First-principles data

Task: estimate the DFT (r2SCAN) result for Ru2BaP2(001) (space group I4/mmm) (terminated by a half layer of Ba, with P beneath).
Answer: tensile surface stress averaged over directions 0.7 N/m

Q: What does r²SCAN+rVV10 give for the (110) surface of SiTe2 (space group I-42d) (ending in SiTe2 over SiTe2)?
A: The tensile surface stress averaged over directions is 0.2 N/m.

Task: estimate the r²SCAN+U result for CoNa4O4(10-1) (space group P-1) (Na-terminated, with NaO beneath).
Answer: tensile surface stress averaged over directions 0.1 N/m

Task: estimate the DFT (r2SCAN) result for TaYN2(111) (space group Pnma) (N-terminated, with Y, Ta, N, YTa and 4 N beneath).
Answer: tensile surface stress averaged over directions 1.5 N/m

Q: What does DFT (r2SCAN) give for B20 nickel monosilicide(110) (Si-terminated, with NiSi beneath)?
A: The tensile surface stress averaged over directions is 3.6 N/m.

Q: What does r²SCAN+rVV10 give for AlBiS3(10-2) (space group P2_1/c) (S-terminated, with Bi beneath)?
A: The tensile surface stress averaged over directions is 0.3 N/m.

Q: What does r²SCAN+rVV10 give for Sn2Tl2S3(110) (space group C2/c) (Tl-terminated, with S beneath)?
A: The tensile surface stress averaged over directions is 0.1 N/m.

Q: What does DFT (r2SCAN) give for the (11-22) surface of Hf5Si3N (space group P63/mcm) (ending in Si over 2 Hf)?
A: The tensile surface stress averaged over directions is 1.7 N/m.

Q: What does r²SCAN+rVV10 give for Sn3Te2S(011) (space group Immm) (terminated by a half layer of S, with Sn beneath)?
A: The tensile surface stress averaged over directions is -0.3 N/m.

Task: estimate the DFT (r2SCAN) result for Zn10LaSr(001) (space group Pmmm) (terminated by a half layer of SrZn, with Zn beneath).
Answer: tensile surface stress averaged over directions 1.2 N/m

Q: What does DFT (r2SCAN) give for Rh2EuP2(101) (space group I4/mmm) (P-terminated, with Rh beneath)?
A: The tensile surface stress averaged over directions is -0.5 N/m.

Q: What does r²SCAN+rVV10 give for the (110) surface of InTe (space group Fm-3m) (ending in InTe over InTe)?
A: The tensile surface stress averaged over directions is 0.8 N/m.